| crystal | system | method | isotropic ¹³C hyperfine coupling a [MHz] | axial ¹³C hyperfine coupling b (A∥ = a + 2b) [MHz] | net spin on the atom (in its Voronoi cell) [electrons] |
|---|---|---|---|---|---|
| 4H-SiC | H_{i}-V_{Si} associate, 4H polytype, charge -2, spin 1/2, on the quasi-cubic site of Si, about C1 symmetry, nucleus: C with 3 Si at 1.78 to 1.79 Å, 3.39 Å from the atom with the most spin | PBEsol on HSE06 geometries | 21.6 | 11.2 | 0.125 |